DFT results

In2CCl2 (space group P-3m1, trigonal)
functional: revTPSS
atomic volume: 21 Å³/atom

Sn2Pb3SeTe4 (space group I4mm, tetragonal), pressurized to 1.5 GPa
functional: optB86b-vdW
atomic volume: 31 Å³/atom

GaB2N2As (space group P3m1)
functional: BEEF-vdW
atomic volume: 13 Å³/atom

K4H2ClBr (space group P2/m), at 4 GPa
functional: PBEsol
atomic volume: 23 Å³/atom